We ran DD-RSH-CAM on a Sb-for-Cd substitution in zinc-blende cadmium(II) telluride and found that its nearest-neighbour Sb–Cd distance, charge state -1 is 2.84 angstrom and its magnitude of the Sb displacement from its lattice site for defect charge -1 is 1.09 angstrom.